Formula & Symmetry & Case & Functional & Remark & Result \\
\hline
V4Cr5 & I4/mmm, tetragonal & - & GGA-PBEsol & without LO-TO splitting & ω_max(Γ) 338 cm⁻¹ \\
LaScP2 & R-3m, rhombohedral & - & HSE & - & calculated band-gap energy 0.0 eV \\
Zr2Cu2Ga3 & P21/m, monoclinic & Ga_{Zr}^0 (9-fold site), 28-atom cell & r²SCAN & - & mean radial displacement of the defect's first coordination shell (positive outward) 0.019 angstrom; displacement d_max of the most displaced host atom 0.124 angstrom \\
ZrTiN & Pmmn & C substituting for N, 1 in 8 & GGA-PBEsol & - & N(E) within ~0.4 eV of E_F 0.688 states/eV per atom \\